According to r2SCAN, an O atom (bonded to 1 In and 3 Zn; 3.40 Å from the defect) at an O vacancy with one H 3.9 Å away (charge -1; as H on metal; the missing O was bonded to 1 In and 3 Zn; the metals nearest to the vacant site are Zn at 1.5 Å, Zn at 1.7 Å, Zn at 1.8 Å, Zn at 2.6 Å and Zn at 2.9 Å) in amorphous indium-zinc oxide (1:3 In:Zn) (remark: not checked against measurements; a learned potential made the glass; metals trap two of the electrons, and in HSE06 such forms are almost never as stable as charge +1; without the cell's charged background, about 0.2 eV higher per unit of positive charge; with the core hole its sign may differ) has an initial-state oxygen 1s core-electron binding energy minus its mean value in the film without defects of -0.33 eV and an O 1s binding energy shift without final-state effects, relative to the same atom in the absence of the defect of -0.16 eV.
At the PW6B95-D3(BJ)//ωB97X-D3(BJ) level, the protonolysis reaction MoO2(OH)Br(g) + H2O(g) → MoO2(OH)2(g) + HBr(g) (remark: the same calculation in ωB97M-V missed its lab check on transition metals' reaction enthalpies) shows a molar reaction enthalpy Δ_rH at T = 298 K of 31.6 kJ mol⁻¹.
According to dielectric-dependent r²SCAN hybrid on r²SCAN geometries, Cu_i at the Se-terminated core of the 30° Shockley partial in cubic zinc(II) selenide (ZnSe) (F-43m) (1/6⟨112⟩ Burgers vector, ⟨110⟩ line direction, (111) glide plane, lowest-energy core among those tried, defects 16.0 Å apart along the line) (remark: the same calculation in r2SCAN missed its lab check in Si; includes the potential of a charged line, which depends on the cell) has a segregation energy to the dislocation for charge state +1, sign chosen so that positive means attraction of 1.59 eV.
According to binary-encounter-Bethe (BEB) theory on G0W0 levels//ωB97X-D3(BJ), gaseous GaH2(NMe2) (name: (dimethylamido)dihydridogallium) (remark: not checked against measurements) has an electron-impact total ionization cross section (TICS) at 10 eV of 0.229 Å², an electron-impact total ionization cross section (TICS) at 12 eV of 0.693 Å², an electron-impact total ionization cross section (TICS) at 15 eV of 1.93 Å², an electron-impact total ionization cross section (TICS) at 20 eV of 4.71 Å², an electron-impact total ionization cross section (TICS) at 30 eV of 8.63 Å² and an electron-impact total ionization cross section (TICS) at 50 eV of 11.8 Å².
At the RPBE//rev-vdW-DF2 level, atomic Cl adsorbed on Al/Co-terminated CoAl(110) precovered with 14.3 Al per nm² (0.91 nm² cell) (remark: the same calculation in rev-vdW-DF2 missed its lab check on clean surfaces) shows an adsorption energy E_ads (negative = bound) of -4.06 eV and an adsorption energy relative to that on the clean surface (positive = destabilized) of -0.82 eV.
At the harmonic transition-state theory on r²SCAN+rVV10//rev-vdW-DF2 level, the reaction Ir(acac)(CO)2* + O* → Ir(CH3C(O)CHC(CH2)O)(CO)2* + OH* on Ir(100) (acac: acetylacetonate) (remark: the same calculation in rev-vdW-DF2 missed its lab check on barriers; no saddle was found on the path) shows a log10 of the forward reaction rate per site in s⁻¹ at unit coverages and 200 °C of 5.1, a log10 of the forward reaction rate per site in s⁻¹ at unit coverages and 300 °C of 6.4, a log10 of the forward reaction rate per site in s⁻¹ at unit coverages and 400 °C of 7.3 and a log10 of the reverse reaction rate per site in s⁻¹ at unit coverages and 300 °C of -2.9.
At the rev-vdW-DF2 level, the reaction Co(tmeda)Cl2* + Si* → Co(tmeda)Cl* + SiCl* on Si-terminated CoSi2(111) (tmeda: tetramethylethylenediamine) (remark: this method puts whole depositions too far uphill) shows a ΔE of reaction with adsorbates at infinite separation of -0.83 eV.
At the r²SCAN+rVV10 level, the band of the antisymmetric Ti-Cl stretch of Cl bonded to Ru and Ti (one mode per cell) at the reacting site after the step TiCl4 → TiCl3* + Cl* on clean (0001) surface of ruthenium (1.0 nm² surface cell) (remark: not checked against measurements; the product may have lower forms) shows an IR band intensity per simulation cell (electric field along the surface normal) of 0.0 km/mol.